r2SCAN with semicore states predicts that a Zn atom (bonded to 4 O at 1.94 to 2.00 Å) in low-density amorphous InGaZnO4 (5.24 g/cm³) (pristine structure from quench run 5) (remark: such values missed their lab check; a learned potential made the glass) has a ⁶⁷Zn NMR quadrupolar coupling parameter C_Q of -10.5 MHz.